Simulation summary

Formula  Symmetry  Method  Calculated VBM–CBM gap [eV]
YAuSe2  Pnnm  HSE06  1.77
Cs₃Zn₄Sb₅O₁₈  P6̄2c  r2SCAN+rVV10  2.53
AcSF  P4/nmm  r²SCAN  2.40
NaCa₂Ta₃O₁₀  I4̄m2  r2SCANh  3.54